TaV (Pm-3m) by PBE (remark: doubtful: it includes the strain energy of another functional's geometry) => mixing energy relative to V and Ta in the Im-3m structure 25.85 meV atom⁻¹